Calculated properties

Task: estimate the PET-OMAD-S (machine-learned potential) result for the Ti4HgPbC2(11-20) surface (P-6m2, #187) (slab thickness = 6.3 Å).
Answer: γ_surf 2.08 J m⁻²

Q: What does PBEsol give for the TiAl4(11-20) surface (R-3m, #166) (slab thickness = 8.8 Å) (remark: doubtful: it includes the strain energy of another functional's geometry)?
A: The γ_surf is 1.38 J m⁻².

Task: estimate the PBEsol result for the PdPtS2(110) surface (Pmm2, #25) (slab thickness = 15.1 Å).
Answer: γ_surf 0.81 J m⁻²

Task: estimate the PBE result for the Mg2Ag5(001) surface (C2/m, #12) (slab thickness = 6.6 Å).
Answer: γ_surf 0.97 J m⁻²

Q: What does PBEsol give for the CoAuAgGa(110) surface (P4mm, #99) (slab thickness = 8.2 Å)?
A: The γ_surf is 1.31 J m⁻².

Q: What does r2SCAN+D3(BJ) give for the (0001) surface of hcp La (P63/mmc) (6.0 Å film) (remark: doubtful: it includes the strain energy of another functional's geometry)?
A: The γ_surf is 0.79 J m⁻².

Task: estimate the PET-OMat-S (machine-learned potential) result for the copper indium disulfide(11-20) surface (P3m1, #156) (slab thickness = 7.9 Å).
Answer: γ_surf 0.29 J m⁻²

Task: estimate the PW91 result for the Cu2HgZn(110) surface (Pmmm, #47) (slab thickness = 4.3 Å) (remark: doubtful: it includes the strain energy of another functional's geometry).
Answer: γ_surf 0.79 J m⁻²

Task: estimate the PET-OMat-S (machine-learned potential) result for the L12 PdPt3(111) surface (slab thickness = 9.1 Å).
Answer: γ_surf 1.46 J m⁻²

Task: estimate the PBEsol result for the WPb2(0001) surface (P6222, #180) (slab thickness = 12.6 Å).
Answer: γ_surf 0.57 J m⁻²

Task: estimate the PET-OMat-S (machine-learned potential) result for the rock-salt ytterbium(II) sulfide(001) surface (slab thickness = 11.3 Å).
Answer: γ_surf 0.44 J m⁻²

Q: What does MACE-MPA-0 (machine-learned potential) give for the (10-10) surface of MoIr (R-3m) (6.3 Å film)?
A: The γ_surf is 2.63 J m⁻².

Task: estimate the WC result for the InGa3C3(11-20) surface (P-6m2, #187) (slab thickness = 5.2 Å) (remark: doubtful: it includes the strain energy of another functional's geometry).
Answer: γ_surf 1.59 J m⁻²

Q: What does PBE+D3(BJ) give for the wurtzite magnesium telluride(11-20) surface (slab thickness = 20.5 Å) (remark: doubtful: it includes the strain energy of another functional's geometry)?
A: The γ_surf is 0.44 J m⁻².

Q: What does PBEsol give for the rock-salt rubidium hydride(110) surface (Fm-3m, #225) (slab thickness = 12.6 Å)?
A: The γ_surf is 0.27 J m⁻².

Q: What does LAK give for the β-trigermanium tetranitride(0001) surface (slab thickness = 7.7 Å) (remark: doubtful: it includes the strain energy of another functional's geometry)?
A: The γ_surf is 2.27 J m⁻².